{"formula": "rhombohedral LiLaTe2", "sg": "R-3m", "xc": "sX-LDA", "calculated band gap [eV]": 1.03}
{"formula": "monoclinic Co6Al5Ga3", "sg": "Pm", "case": "Pm ordering, 58% unlike pairs", "xc": "DFT (r2SCAN)", "calculated band gap [eV]": 0.00}